the gas-phase dissociative electron attachment e⁻ + GeCl3(OMe) → GeCl3⁻ + OCH3 | r²SCAN-D4//ωB97X-D3(BJ) (remark: not checked against measurements) | 0 K thermochemical threshold energy: -0.37 eV
lone Sr atom on a free-standing graphene membrane with a 21.8° tilt grain boundary consisting of pentagons and heptagons | r²SCAN+rVV10 (remark: not checked against measurements) | energy barrier for passing through the monolayer from the landing site: 11.81 eV
gas-phase reaction HfCpCl3 + B(OH)(OSiH3)2 → Hf(OB(OSiH3)2)Cl3 + CpH, second reactant: a molecular model of boron's hydroxyl; surface modeled: silica | transition-state theory with Eckart tunneling on r²SCAN-D4//ωB97X-D3(BJ) (remark: not checked against measurements; another of the model's groups binds in the highest saddle, which may lie too low; part of the path wasn't followed, so the barrier may be higher) | log₁₀ of the rate coefficient in cm³ molecule⁻¹ s⁻¹ at 100 °C in the high-pressure limit: -24.7 | log₁₀ of the rate coefficient in cm³ molecule⁻¹ s⁻¹ at 200 °C in the high-pressure limit: -23.1 | log₁₀ of the rate coefficient in cm³ molecule⁻¹ s⁻¹ at 300 °C in the high-pressure limit: -22.0 | log₁₀ of the rate coefficient in cm³ molecule⁻¹ s⁻¹ at 400 °C in the high-pressure limit: -21.2
pyridine adsorbed on fluorinated wurtzite ZnO(10-10), with 11.9 F per nm², coverage 0.75 per nm², intact | r²SCAN+rVV10 (remark: the surface is metastable, as it has a lower form; a bond of the surface opens) | distortion energy of the surface on adsorption: 0.74 eV | deformation energy of the adsorbate: 0.03 eV | interaction energy of the strained adsorbate and surface in the distortion/interaction analysis: -2.30 eV | E$_{ads}$,nl (nonlocal dispersion part of the adsorption energy): -0.25 eV